Simulation summary

| Crystal | Symmetry | Case | Method | Remark | Result | expt. |
|---|---|---|---|---|---|---|
| Tl$_{2}$SnSeTe | P2$_{1}$/m | - | MS2 | - | power reflection coefficient at 589 nm 51.15 %; real part of the complex refractive index at 589 nm 4.620; absorption index k at 589 nm 2.499; real part of the complex refractive index at 193 nm 0.998; absorption index k at 193 nm 1.870 | - |
| NbNi | P4/mmm | lattice fixed to that of NbPd | GGA-PBEsol | - | power reflection coefficient at 589 nm 57.76 %; real part of the complex refractive index at 589 nm 2.598; absorption index k at 589 nm 3.414; real part of the complex refractive index at 193 nm 0.909; absorption index k at 193 nm 1.980 | - |
| Zn3S2Se | P63mc | at 2 GPa | G0W0+BSE | - | power reflection coefficient at 589 nm 19.57 %; real part of the complex refractive index at 589 nm 2.587 | - |
| NbRh | P2/m | - | r²SCAN | - | power reflection coefficient at 589 nm 60.93 %; real part of the complex refractive index at 589 nm 3.284; absorption index k at 589 nm 3.907; real part of the complex refractive index at 193 nm 1.091; absorption index k at 193 nm 2.866 | - |
| Ga$_{3}$Al$_{2}$P$_{4}$Sb | R3m | under biaxial strain of -2.25% in the (11-20) plane | GGA-PBEsol | - | power reflection coefficient at 589 nm 36.14 %; real part of the complex refractive index at 589 nm 3.994; absorption index k at 589 nm 0.279; real part of the complex refractive index at 193 nm 1.188; absorption index k at 193 nm 2.737 | - |
| LaY$_{2}$RhPd$_{2}$Al$_{3}$ | Amm2 | lattice fixed to that of LaY$_{2}$RhPd$_{2}$Sn$_{3}$ | GGA-PBEsol | - | power reflection coefficient at 589 nm 51.94 %; real part of the complex refractive index at 589 nm 2.470; absorption index k at 589 nm 2.918; real part of the complex refractive index at 193 nm 1.160; absorption index k at 193 nm 1.710 | - |
| 3R-NbS$_{2}$ | - | - | MN15-L | - | power reflection coefficient at 589 nm 24.78 %; real part of the complex refractive index at 589 nm 2.947; absorption index k at 589 nm 0.302; real part of the complex refractive index at 193 nm 2.096; absorption index k at 193 nm 2.248 | - |
| CoPdSi$_{2}$ | P4mm | - | r²SCAN | - | power reflection coefficient at 589 nm 49.42 %; real part of the complex refractive index at 589 nm 3.169; absorption index k at 589 nm 2.771; real part of the complex refractive index at 193 nm 2.027; absorption index k at 193 nm 2.267 | - |
| Sr2Pd2GeSi | P4mm | - | r²SCAN | - | power reflection coefficient at 589 nm 53.99 %; real part of the complex refractive index at 589 nm 2.073; absorption index k at 589 nm 2.929; real part of the complex refractive index at 193 nm 1.448; absorption index k at 193 nm 1.435 | - |
| Hf$_{2}$V$_{3}$Cu | R-3m | - | GGA-PBEsol | - | power reflection coefficient at 589 nm 59.87 %; real part of the complex refractive index at 193 nm 1.114 | - |
| PdAg$_{2}$Cu$_{3}$Sn$_{6}$ | P3m1 | - | r²SCAN | - | power reflection coefficient at 589 nm 77.07 %; real part of the complex refractive index at 589 nm 1.975; absorption index k at 589 nm 5.059; real part of the complex refractive index at 193 nm 0.903; absorption index k at 193 nm 1.893 | - |
| YScIn2N4 | I-4m2 | on the lattice of YScGa2N4 | HSE06+BSE | - | power reflection coefficient at 589 nm 22.90 %; real part of the complex refractive index at 589 nm 2.836 | - |
| TiMoNiAl5 | Pmm2 | - | r²SCAN | - | power reflection coefficient at 589 nm 46.29 %; real part of the complex refractive index at 589 nm 3.261; absorption index k at 589 nm 2.476; real part of the complex refractive index at 193 nm 1.706; absorption index k at 193 nm 3.079 | - |
| Lu$_{2}$Mo$_{2}$C$_{3}$ | C2/m | under biaxial strain of +0.75% in the (001) plane | r²SCAN | - | power reflection coefficient at 589 nm 44.83 %; real part of the complex refractive index at 589 nm 3.279; absorption index k at 589 nm 2.338; real part of the complex refractive index at 193 nm 2.118; absorption index k at 193 nm 2.037 | - |
| W$_{3}$Pb | Pm-3n | under biaxial strain of +1% in the (111) plane | r²SCAN | - | power reflection coefficient at 589 nm 54.92 %; real part of the complex refractive index at 589 nm 4.556; absorption index k at 589 nm 3.092; real part of the complex refractive index at 193 nm 1.892; absorption index k at 193 nm 2.337 | - |
| Ga3Al3N4As2 | P3m1 | - | GGA-PBEsol | doubtful | power reflection coefficient at 589 nm 15.30 %; real part of the complex refractive index at 589 nm 2.209; absorption index k at 589 nm 0.368 | - |
| Pt$_{2}$Ni$_{3}$B$_{2}$ | C2/m | pressure: 3 GPa | r²SCAN | - | power reflection coefficient at 589 nm 59.10 %; real part of the complex refractive index at 589 nm 2.555; absorption index k at 589 nm 3.514; real part of the complex refractive index at 193 nm 1.846; absorption index k at 193 nm 1.664 | - |
| Li$_{3}$CeSb$_{2}$ | P-3m1 | [11-20], [1-100] shear strain component = +2.4% | GGA-PBEsol | - | power reflection coefficient at 589 nm 44.25 %; real part of the complex refractive index at 589 nm 3.545; absorption index k at 589 nm 2.186; real part of the complex refractive index at 193 nm 0.904; absorption index k at 193 nm 2.259 | - |
| Zn3SnSi2O8 | C2/m | - | HSE | - | power reflection coefficient at 589 nm 9.515 %; real part of the complex refractive index at 589 nm 1.892; absorption index k at 589 nm 0.000; real part of the complex refractive index at 193 nm 1.887; absorption index k at 193 nm 0.480 | - |
| NbCo$_{2}$Ag | P4/mmm | ordered, space group P4/mmm, 67% unlike pairs | r²SCAN | - | power reflection coefficient at 589 nm 68.44 %; real part of the complex refractive index at 589 nm 4.897; absorption index k at 589 nm 5.224; real part of the complex refractive index at 193 nm 1.339; absorption index k at 193 nm 1.887 | - |
| alpha-Cr | - | under biaxial strain of +0.5% in the (001) plane | OFR2 | - | power reflection coefficient at 589 nm 64.28 %; real part of the complex refractive index at 589 nm 4.864; absorption index k at 589 nm 4.480; real part of the complex refractive index at 193 nm 0.612; absorption index k at 193 nm 2.135 | unstrained Cr (Im-3m): refractive index 3.2112 (at 589.29 nm) |
| RhSeSO8 | Cm | at 2 GPa | rev-vdW-DF2 | - | power reflection coefficient at 589 nm 16.34 %; real part of the complex refractive index at 589 nm 2.327; absorption index k at 589 nm 0.239; real part of the complex refractive index at 193 nm 1.514; absorption index k at 193 nm 0.789 | - |
| K₂BaPtO₄ | I-4m2 | -2% isotropic strain within the (001) plane | GGA-PBEsol | - | power reflection coefficient at 589 nm 18.80 %; real part of the complex refractive index at 589 nm 1.438; absorption index k at 589 nm 1.068; real part of the complex refractive index at 193 nm 2.249; absorption index k at 193 nm 0.998 | - |
| TaCo$_{3}$Al$_{2}$ | P4/mmm | - | GGA-PBEsol | - | power reflection coefficient at 589 nm 54.00 %; real part of the complex refractive index at 589 nm 3.137; real part of the complex refractive index at 193 nm 1.767; absorption index k at 193 nm 2.452 | - |
| TiTa$_{4}$W$_{5}$ | P4/mmm | - | r²SCAN | - | power reflection coefficient at 589 nm 47.93 %; real part of the complex refractive index at 193 nm 1.515 | - |
| ZnIn$_{2}$SnSb$_{4}$ | Fmm2 | - | GGA-PBEsol | - | power reflection coefficient at 589 nm 40.92 %; real part of the complex refractive index at 589 nm 3.780; absorption index k at 589 nm 1.657; real part of the complex refractive index at 193 nm 0.736; absorption index k at 193 nm 2.018 | - |
| TaAs | Pnma | - | MGGAC | - | power reflection coefficient at 589 nm 45.40 %; real part of the complex refractive index at 589 nm 3.484; absorption index k at 589 nm 2.327; real part of the complex refractive index at 193 nm 2.419; absorption index k at 193 nm 2.364 | - |
| Sb$_{2}$Ir$_{2}$O$_{7}$ | Fd-3m | - | GGA-PBEsol | - | power reflection coefficient at 589 nm 20.09 %; real part of the complex refractive index at 589 nm 2.002; absorption index k at 589 nm 1.005; real part of the complex refractive index at 193 nm 1.848; absorption index k at 193 nm 1.915 | - |
| Hf$_{2}$VAl | P4/mmm | - | TASK | doubtful: the cells may be in different spin or electronic states, so their differences needn't come from the stated change | power reflection coefficient at 589 nm 49.88 %; real part of the complex refractive index at 589 nm 4.183; absorption index k at 589 nm 2.554; real part of the complex refractive index at 193 nm 1.311; absorption index k at 193 nm 2.013 | - |
| L12 Pd3Sn | Pm-3m | +1.5% biaxial strain in the (111) plane | GGA-PBEsol | - | power reflection coefficient at 589 nm 68.77 %; real part of the complex refractive index at 589 nm 3.220; absorption index k at 589 nm 4.841; real part of the complex refractive index at 193 nm 1.416; absorption index k at 193 nm 1.828 | - |
| W2Pd3Pt3 | C222 | - | GGA-PBEsol | - | power reflection coefficient at 589 nm 57.96 %; real part of the complex refractive index at 589 nm 4.959; absorption index k at 589 nm 3.417; real part of the complex refractive index at 193 nm 1.075; absorption index k at 193 nm 2.054; lowest zone-centre optic mode frequency (negative when imaginary) 73.05 cm⁻¹ | - |
| La2Mg5Si3 | P4mm | - | r²SCAN+D4 | - | power reflection coefficient at 589 nm 51.59 %; real part of the complex refractive index at 589 nm 3.419; absorption index k at 589 nm 2.953; real part of the complex refractive index at 193 nm 0.835; absorption index k at 193 nm 2.096 | - |